crystal; space group; system; functional; remark; result
Cu3AlS4; I-42m; -; HSE06; -; frequency of the lowest Γ-point optical mode (negative values denote imaginary frequencies) 91.88 1/cm
HfMn3CuZn; R3m; -; PBEsol; -; frequency of the lowest Γ-point optical mode (negative values denote imaginary frequencies) 114.0 1/cm
Pt2AgZn; P4/mmm; 6 GPa; SOGGA; -; frequency of the lowest Γ-point optical mode (negative values denote imaginary frequencies) 82.53 1/cm
W2CSe2; R-3m; -; r²SCAN+D3(BJ); -; frequency of the lowest Γ-point optical mode (negative values denote imaginary frequencies) 107.5 1/cm
IBr; P21/c; at 2 GPa; HSE06+D3(BJ); doubtful: it relaxed to a cell whose proportions differ from the given one's by over 8%; frequency of the lowest Γ-point optical mode (negative values denote imaginary frequencies) 24.20 1/cm
WRh2; Immm; -; PBEsol; -; frequency of the lowest Γ-point optical mode (negative values denote imaginary frequencies) 120.0 1/cm
Cu3AsS4; P-43m; biaxial ε∥ = +2%, (111) plane; PBEsol; -; frequency of the lowest Γ-point optical mode (negative values denote imaginary frequencies) 79.25 1/cm
ZrMoSe3Te; P3m1; -; rVV10; -; frequency of the lowest Γ-point optical mode (negative values denote imaginary frequencies) 18.05 1/cm
ZrSn2O6; P-31m; -; PET-MAD-S 1.6 (machine-learned potential); -; "frequency of the lowest Γ-point optical mode (negative values denote imaginary frequencies) 103.5 1/cm; average lattice thermal conductivity at 300 K 16.97 W/(m·K); in-plane (⊥ c) lattice thermal conductivity at 300 K 17.91 W/(m·K); c-axis lattice thermal conductivity at 300 K 15.10 W/(m·K); average κL at 300 K (isotopically pure) 17.47 W/(m·K)"
RbAgH2I4; I222; -; r²SCAN; -; "frequency of the lowest Γ-point optical mode (negative values denote imaginary frequencies) 20.41 1/cm; average ε∞ 3.718; direction-averaged n(0) 1.928"
GdNi4In; F-43m; -; SevenNet-0 (machine-learned potential); -; frequency of the lowest Γ-point optical mode (negative values denote imaginary frequencies) 94.85 1/cm
Sb2Al3P5; I-4m2; 3 GPa; GAM; -; frequency of the lowest Γ-point optical mode (negative values denote imaginary frequencies) -127.2 1/cm
SnC; P4_2/mnm; -; GAM; -; frequency of the lowest Γ-point optical mode (negative values denote imaginary frequencies) 75.81 1/cm
Ag2BC2; I4/mmm; cell parameters taken from Mg2BC2; r²SCAN; -; frequency of the lowest Γ-point optical mode (negative values denote imaginary frequencies) -26.91 1/cm
BaAg2Sn2; I4/mmm; -0.75% biaxial strain in the (100) plane; HSE06; -; frequency of the lowest Γ-point optical mode (negative values denote imaginary frequencies) 22.96 1/cm
Pb4SnSe2Te3; R3m; -4.5% (0001) biaxial strain, out-of-plane dimension fixed; r²SCAN; -; frequency of the lowest Γ-point optical mode (negative values denote imaginary frequencies) 37.05 1/cm
MgYAlSi2; P3m1; -; HSE03; -; frequency of the lowest Γ-point optical mode (negative values denote imaginary frequencies) 154.8 1/cm
CaCu2AgZn2; P-3m1; -; HSE06; -; frequency of the lowest Γ-point optical mode (negative values denote imaginary frequencies) 78.37 1/cm
In3GaP3As; Pm; at 4 GPa; PET-MAD-S 1.6 (machine-learned potential); -; frequency of the lowest Γ-point optical mode (negative values denote imaginary frequencies) 54.10 1/cm
TaNi; P4/mmm; cell parameters taken from TaPt; EAM (force field); doubtful: it relaxed to a cell whose proportions differ from the given one's by over 8%; frequency of the lowest Γ-point optical mode (negative values denote imaginary frequencies) 81.89 1/cm
ZrSeS4; P2/m; -; r²SCAN+D3(BJ); -; frequency of the lowest Γ-point optical mode (negative values denote imaginary frequencies) -111.3 1/cm
MgTiZn; P4/nmm; -; PBEsol; -; frequency of the lowest Γ-point optical mode (negative values denote imaginary frequencies) 104.1 1/cm
ZrSi4C5; I-4; -; GFN1-xTB (tight binding); -; frequency of the lowest Γ-point optical mode (negative values denote imaginary frequencies) 162.4 1/cm
LuMgNO; P4/mmm; -; r²SCAN; -; frequency of the lowest Γ-point optical mode (negative values denote imaginary frequencies) 130.7 1/cm